DFT results

Calculations on the Σ3 (111)[1-10] symmetric tilt grain boundary in rock-salt ZrN with DFT-r2SCAN yield a minimum N-N internuclear distance of 2.81 Å, a minimum N–Zr separation of 2.27 Å and a minimum Zr-Zr internuclear distance of 3.21 Å.

With DFT-r2SCAN, we obtain for the (41$\bar{5}$2) twin boundary of WC-structured TaN (remark: a lower structure may exist) a distance of closest approach between N atoms of 2.61 Å, a closest N-Ta distance of 1.96 Å and a distance of closest approach between Ta atoms of 2.82 Å.

Calculations on the Σ11 (332)[1-10] symmetric tilt grain boundary in rock-salt TiN with DFT-r2SCAN yield a minimum N-N internuclear distance of 2.50 Å, a minimum N–Ti separation of 1.96 Å and a minimum Ti-Ti internuclear distance of 2.56 Å.